Calculated properties

SiH3CH3 adsorbed on Si-terminated Mo3Si(110) precovered with 8.9 Si per nm², 1.35 nm² cell | RPBE//rev-vdW-DF2 (remark: the same calculation in rev-vdW-DF2 missed its lab check on clean surfaces) | binding energy to the surface (negative if bound) 0.17 eV
CoCp2 adsorbed on bare GaN(10-10), adsorbed as the whole molecule, 1.01 per square nanometre | RPBE-D3//r2SCAN+rVV10 (remark: not checked against measurements; partly dissociated, with a bond stretched by over 18%) | ΔE_ads (negative means binding) -1.39 eV
OH adsorbed on α-cristobalite SiO2(101) with 4.9 Cl per nm², coverage 0.61 per nm², intact | HSE06-D3//r2SCAN+rVV10 (remark: not checked against measurements; at best metastable, as a reacted form is lower in r2SCAN+rVV10) | ΔE_ads (negative means binding) -0.21 eV
HBr adsorbed on Si(100)-(2×1), with one Br on each dimer atom, coverage 0.85 per nm², intact | rev-vdW-DF2//r2SCAN+rVV10 (remark: not checked against measurements) | ΔE_ads (negative means binding) -0.17 eV
adsorbed SiH₃N(CH₃)₂ on the Si-terminated tetragonal-phase WSi₂(112) slab with a preadsorbed N(CH₃)₂ coverage of 4.0 nm⁻², surface cell area 1.24 nm² | RPBE//rev-vdW-DF2 (remark: the same calculation in rev-vdW-DF2 missed its lab check on clean surfaces) | binding energy to the surface (negative if bound) 0.26 eV
Ta(CH₃)₃Cl₂ adsorbed on Al-terminated Al₃Ta(110) precovered with 17.2 H per nm², surface cell area 1.4 nm² | r2SCAN+rVV10//rev-vdW-DF2 (remark: the same calculation in rev-vdW-DF2 missed its lab check on clean surfaces; the surface itself rearranges; the layer rearranges into a higher form than its reference, and a lower one may exist; the search may have missed a lower arrangement of the layer; may include a further rebuilding of the surface) | binding energy to the surface (negative if bound) -0.92 eV | adsorption energy difference from the bare surface (positive if weaker) -0.35 eV
F2 adsorbed on bare rutile TiO2(110), coverage 0.87 per nm², intact | r2SCAN+rVV10 (remark: not checked against measurements; depends on the slab's thickness; at best metastable, as a reacted form is lower in r2SCAN+rVV10) | ΔE_ads (negative means binding) -0.33 eV
AlCl(ads) on Rh(100) | rev-vdW-DF2 (remark: this method missed its lab check) | binding energy to the surface (negative if bound) -3.78 eV | formation energy (reference species: Al(s), HCl(g), H₂(g)) -3.39 eV